1. low-density amorphous InGaZnO4 (5.53 g/cm³), 11 O atoms (those within 4 Å of the defect) at an O vacancy holding one H (charge +1; as H on metal; the missing O was bonded to 1 In and 2 Ga; nearest metals Ga at 1.7 Å, In at 2.2 Å, Ga at 2.5 Å, Zn at 3.0 Å and Ga at 3.5 Å): DFT-r2SCAN (remark: not checked against measurements; a learned potential made the glass; without the cell's charged background, about 0.2 eV higher per unit of positive charge) mean initial-state ΔEB(O 1s) relative to the same atoms with no defect 0.09 eV